DFT results

Al3O6Y [R3], neutral vacancy on the Y sublattice, 40-atom supercell, referenced to the pure elements
functional: MACE-MPA-0+D3(BJ) (machine-learned potential)
defect formation energy: 11.96 eV

ZrN (zirconium(III) nitride) [P6_3/mmc], neutral vacancy on the Zr sublattice, 36-atom simulation cell, N-rich chemical potentials
functional: DFT-PBE
remark: doubtful: it includes the strain energy of another functional's geometry
defect formation energy: 0.57 eV